TiO2 with a rutile-type crystal structure, (001)-oriented film under +0.5% biaxial strain, space group I212121
functional: DD-PBE0 on r2SCAN+rVV10 geometries
remark: not checked against measurements; its symmetry isn't settled
calculated band gap: 3.02 eV

amorphous InGaZnO4 with 6.9×10¹⁴ OH/cm², reaction O-H* + HfCl4 → O-HfCl3* + HCl at a full inhibitor layer of butanethiol (bound by BuSH + OH* → C4H9S* + H2O; 5.2 per nm²), less one molecule per cell,, surface cell area 1.16 nm²
functional: rev-vdW-DF2//r2SCAN+rVV10
remark: not checked against measurements; one patch of a glass that a learned potential made; the separated products may be too high; the slab has a lower form
reaction energy (from the separated reactants to the separated products): -0.07 eV

amorphous HfO2 with 6.7 OH per nm², CF3C2H4SH adsorbed, 1.19 nm² cell, gas at 10 Pa
functional: transition-state theory on r2SCAN+rVV10
remark: not checked against measurements; one patch of a glass that a learned potential made
log10 of the equilibrium fractional coverage by the intact molecule, ignoring reactions (250 °C): -4.0

bare Mo(110), reaction C2H5S* + H2 → EtSH + H* at a full inhibitor layer of ethanethiol (bound by EtSH → C2H5S* + ½ H2; 5.9 per nm²), 1.54 nm² cell
functional: RPBE//r2SCAN+rVV10
remark: r2SCAN+rVV10 missed its lab check on layers' densities and losses
reaction energy (from the separated reactants to the adsorbed products): 1.08 eV
reaction energy (from the separated reactants to the separated products): 0.26 eV
desorption energy of the gaseous product: -0.82 eV

amorphous 1:2:1 indium-gallium-zinc oxide, Zn atom (bonded to 4 O at 1.92 to 2.17 Å), melt-quench model no. 3, without defects
functional: r2SCAN with semicore states
remark: such values missed their lab check; a learned potential made the glass
quadrupole coupling C_Q of ⁶⁷Zn: 28.5 MHz

MeOH adsorbed on α-cristobalite SiO2(101) with 4.9 single silanols per nm², coverage 0.61 per nm², intact
functional: RPBE-D3//r2SCAN+rVV10
remark: the same calculation in r2SCAN+rVV10 missed its lab check
adsorption energy (negative if bound): -0.67 eV

gaseous CClBr3, name: tribromochloromethane
functional: ωB97M-V//ωB97X-D3(BJ)
vertical ionization energy: 10.40 eV

Si(100)-(2×1):H with one H per dimer Si, ordered monolayer of the alkene C13H24 (Si-H* + R-CH=CH2 → Si-CH2CH2R*, R = undec-10-enyl), 3.38 molecules/nm², 2 per cell
functional: rev-vdW-DF2
remark: this kind of calculation missed its lab check; such tilts were far too large
mean tilt of the tails from the surface normal: 57 degrees